Calculated properties

a-InGaZnO4 (cooling rate 270 K/ps), O atom (neighbours Ga at 1.77 Å (which has 4 O), Ga at 1.86 Å (4 O), In at 2.10 Å (5 O); 3.3 Å from the defect) at an O vacancy (charge +2; the missing O was bonded to 1 In and 2 Ga; nearest metals Ga at 2.1 Å, In at 2.2 Å, Ga at 2.4 Å, Zn at 3.0 Å and Ga at 3.0 Å)
functional: LAK with a full core hole on r2SCAN geometries
remark: such values missed their lab check; a learned potential made the glass; includes a lasting rearrangement of the glass
O K-edge absorption onset shift relative to the same atom without the defect: -0.08 eV
defect-induced shift of the same atom's O K-edge absorption centroid: -0.13 eV